DFT results

When MgCs$_2$Br$_3$Cl in Immm, no. 71 is calculated with r2SCAN, the formation energy per atom is -2.10 eV/atom.

When InAl$_3$O$_4$ in Amm2, no. 38 is calculated with B3PW91, the cell volume per atom is 14.0 Å³ per atom.

When a neutral Zn vacancy in V4ZnC2S in P-6m2 (32-atom cell) is calculated with BEEF-vdW, the mean density of states in a window of roughly ±0.4 eV centred on E$_F$ is 0.721 states/eV per atom.

We ran r2SCAN on the (100) surface of LaAg2Si2 in I4/mmm (6.4 Å film) and found that its vacuum work function is 3.89 eV.